First-principles data

We ran r2SCAN meta-GGA on a Zn atom (bonded to 4 O; 3.84 Å from the defect) at an O vacancy (charge 0; the missing O was bonded to 3 Ga; nearest metals Ga at 1.7 Å, Ga at 1.9 Å, Ga at 2.4 Å, Ga at 2.8 Å and Zn at 3.3 Å) in amorphous InGaZnO4 (cooled at 3 K/ps) (remark: not checked against measurements; a learned potential made the glass; with the core hole its sign may differ) and found that its initial-state Zn 1s binding-energy shift (relative to its element's mean in the defect-free film) is -0.02 eV and its initial-state Zn 1s binding-energy shift (relative to the same atom without the defect) is 0.16 eV.